Calculated properties

With r²SCAN+rVV10//rev-vdW-DF2, we obtain for Al(CH3)2Cl2(ads) → Al(CH3)Cl2(ads) + CH3(ads) on Ni2Al3(10-11) with Al termination (remark: the same calculation in rev-vdW-DF2 missed its lab check) an energy barrier for the surface reaction from the adsorbed initial state of 0.39 eV.
With r²SCAN+rVV10//rev-vdW-DF2, we obtain for the reaction Rh(MeCp)(chd)* → Rh(chd)* + (MeCp)* on Rh(211) precovered with 7.9 NH per nm² (1.78 nm² cell, chd: 1,3-cyclohexadiene) (remark: the same calculation in rev-vdW-DF2 missed its lab check on clean surfaces' barriers; getting through the layer probably has a higher barrier; the slab's lower magnetic state isn't used) an energy barrier for the surface reaction from the adsorbed initial state of 0.52 eV and a TS energy vs. gas-phase reactant of -0.72 eV.
With r²SCAN+rVV10//rev-vdW-DF2, we obtain for the reaction Ru(acac)2(CO)2* → Ru(CH3C(O)CHC(CH2)O)(acac)(CO)2* + H* on Ru(0001) precovered with 12.6 Si per nm² (1.59 nm² cell, acac: acetylacetonate) (remark: the same calculation in rev-vdW-DF2 missed its lab check on clean surfaces' barriers; the surface itself rearranges; an adsorbed state may be short-lived; the layer has a lower arrangement that the search missed; the search may have missed a lower arrangement of the layer; DFT didn't follow the whole path) an energy barrier for the surface reaction from the adsorbed initial state of 0.57 eV.
With r²SCAN+rVV10//rev-vdW-DF2, we obtain for the reaction Ir(C2H4)2(Cp)* → Ir(C2H4)2* + (Cp)* on Ir(211) precovered with 7.7 CO per nm² (periodic surface cell of 1.82 square nanometres) (remark: the same calculation in rev-vdW-DF2 missed its lab check on clean surfaces' barriers; the barrier may be too high, as the path starts above the reactants' lowest state; DFT didn't follow the whole path) an energy barrier for the surface reaction from the adsorbed initial state of 2.28 eV and a TS energy vs. gas-phase reactant of -0.06 eV.
With RPBE//rev-vdW-DF2, we obtain for H2O* → OH* + H* on Mo(321) precovered with 10.8 F/nm² (periodic surface cell of 1.11 square nanometres) (remark: the barrier may be too high, as the path starts above the reactants' lowest state; the layer rearranges into a higher form than its reference, and a lower one may exist) an energy barrier for the surface reaction from the adsorbed initial state of 0.92 eV, an activation energy of the reverse reaction from the separately adsorbed products of 1.40 eV and a TS energy vs. gas-phase reactant of 0.95 eV.
Calculations on the dissociation of adsorbed Al(CH3)3 into adsorbed Al(CH3)2 and CH3 on I-precovered, Al-terminated θ-CuAl2(001) (6.8 I/nm²) (periodic surface cell of 1.46 square nanometres) with optB88-vdW//rev-vdW-DF2 (remark: the same calculation in rev-vdW-DF2 missed its lab check on clean surfaces' barriers; the surface itself rearranges; the layer rearranges into a higher form than its reference, and a lower one may exist; only an estimate, as no saddle converged) yield an energy barrier for the surface reaction from the adsorbed initial state of 0.72 eV and an activation energy of the reverse reaction from the separately adsorbed products of 0.81 eV.
With RPBE//rev-vdW-DF2, we obtain for the reaction Ni(CH3CH(CH2)CH3)Cl* → Ni(CH3C(CH2)CH3)Cl* + H* on Al-terminated NiAl(100) (remark: the barrier may be too low, as DFT didn't follow the whole path) an energy barrier for the surface reaction from the adsorbed initial state of 0.38 eV.